First-principles data

Within r2SCAN+rVV10 with independent particles and HSE06's gap, at 366 nm, Br2Cl4Si (C2) (gap: HSE06, wavelength: 366, thickness: 500) is found to have a refractive index at 366 nm of 1.59 and a birefringence at 366 nm of 0.266.